Computed values

Within r2SCAN meta-GGA, the bcc Mo(110) / Pd3Si-terminated Fe2P-type Pd2Si(0001) junction (sequence from the lowest layer up, 21:4 near-coincidence of surface cells, strains within 1.6%, 14° rotation between one crystal's close-packed rows and the next's) (remark: this method missed its lab check; an idealized interface) is found to have a work of adhesion (between the lower Mo and the upper Pd2Si) of 3.49 J/m².
the bcc Mo(110) / P-3m1 Pt2Al3(11-20) junction (sequence from the lowest layer up, 11:2 near-coincidence of surface cells, strains within 0.6%, 9° rotation between one crystal's close-packed rows and the next's) was studied in DFT (PBEsol) (remark: the same calculation in r2SCAN missed its lab check; an idealized interface), where its work of adhesion (between the lower Mo and the upper Pt2Al3) equals 3.39 J/m².
the junction of (001)-oriented rock-salt TaC with (111)-oriented face-centered cubic iridium (sequence from the lowest layer up, 10:15 near-coincidence of surface cells, strains within 1.9%, 4° rotation between one crystal's close-packed rows and the next's) was studied in DFT (PBEsol) (remark: the same calculation in r2SCAN missed its lab check; an idealized interface), where its work of adhesion (between the lower TaC and the upper Ir) equals 3.07 J/m².
the bcc Mo(110) / C11b MoSi2(110) junction (sequence from the lowest layer up, 10:4 near-coincidence of surface cells, strains within 0.7%, 4° rotation between one crystal's close-packed rows and the next's) was studied in DFT (PBEsol) (remark: the same calculation in r2SCAN missed its lab check; an idealized interface), where its work of adhesion (between the lower Mo and the upper MoSi2) equals 4.57 J/m².